Computed values

When TiGeSi(110) (No. 43) (4.2 Å slab) is calculated with PET-OMAD-S (machine-learned potential), the surface formation energy is 1.47 J/m2.
We ran GGA-PBEsol on alpha-cristobalite SiO2(001) (No. 92) (5.3 Å slab) and found that its surface formation energy is 2.06 J/m2. As measured, SiO2 (phase not stated) has a mean surface energy of 0.3 J/m².
We ran MACE-MPA-0 (machine-learned potential) on the (11-20) surface of InGaMgO4 (R3m) (8.4 Å film) and found that its surface formation energy is 1.08 J/m2.
We ran r²SCAN on YAuGe(11-20) (No. 186) (8.9 Å slab) (remark: doubtful: it includes the strain energy of another functional's geometry) and found that its surface formation energy is 1.40 J/m2.